Computed values

Pt<sub>3</sub>In (100) surface (No. 139), 8.1 Å slab by r2SCAN → theoretical band-gap energy 0.0 eV; vs measured: bulk Pt3In (Cu3Au type, Pm-3m): band gap = 0 eV (a metal, no gap)
YRh<sub>2</sub>B<sub>2</sub>C (No. 139) by HSE06 → theoretical band-gap energy 0.0 eV
RhPt<sub>8</sub> (No. 139) by HISS → theoretical band-gap energy 0.0 eV
Au<sub>4</sub>Cu (101) surface (No. 139), 5.7 Å slab by HSE06 → theoretical band-gap energy 0.0 eV
Cd<sub>2</sub>HgS<sub>2</sub>Te (100) surface (No. 44), 12.9 Å slab by HSE06 → theoretical band-gap energy 1.9 eV
Ti<sub>7</sub>Co<sub>6</sub> (10-11) surface (No. 166), 12.5 Å slab by r2SCAN → theoretical band-gap energy 0.0 eV
HgCaI₂ (R3̄m) by N12 → theoretical band-gap energy 3.4 eV
Zr<sub>2</sub>Pt<sub>2</sub>Ga (100) surface (No. 15), 17.7 Å slab by HSE06 → theoretical band-gap energy 0.0 eV
KHS (No. 9) by HSE06 → theoretical band-gap energy 4.1 eV
Ca<sub>3</sub>Bi<sub>3</sub>As<sub>2</sub>PSeS<sub>2</sub> (No. 1) by HSE06 → theoretical band-gap energy 1.4 eV
RhIr2Te6 (C2/m) by HSE06 → theoretical band-gap energy 0.0 eV
LaYAgZn (110) surface (No. 216), 12.9 Å slab by r2SCAN+SOC → theoretical band-gap energy 0.0 eV
SrTaNO<sub>2</sub> (No. 26) by HSE06 → theoretical band-gap energy 1.9 eV; vs measured: SrTaNO2 (I4/mcm): optical gap = 2.1 eV (powder, diffuse reflectance onset)
Fe<sub>5</sub>Ni (No. 12) by HSE06 (remark: not the ground state) → theoretical band-gap energy 0.0 eV
Hf3S5Te (P31m) by HSE12 → theoretical band-gap energy 1.7 eV
Li<sub>2</sub>IrBr<sub>4</sub>Cl<sub>2</sub> (No. 2) by r2SCAN+D3(BJ) → theoretical band-gap energy 0.0 eV